LiO₃Ta (space group #12) by GGA-PBE → mean distance from Ta to its 6 nearest neighbours 2.005 Å
Li₂NbO₆Ta (space group #12) by GGA-PBEsol → mean distance from Ta to its 6 nearest neighbours 1.990 Å
Al₂NbO₈Ta (space group #8) by GGA-PBE → mean distance from Ta to its 6 nearest neighbours 2.026 Å, mean distance from Nb to its 6 nearest neighbours 2.030 Å